First-principles data

compound	system	theory	remark	non-dissociative adsorption energy (negative if bound) [eV]
amorphous SiO2 with 4.1 OH per nm²	Ge2H6 adsorbed, 1.45 nm² cell	HSE06-D3(BJ)//r2SCAN+rVV10	not checked against measurements; one patch of a glass that a learned potential made; the slab has a lower form	-0.71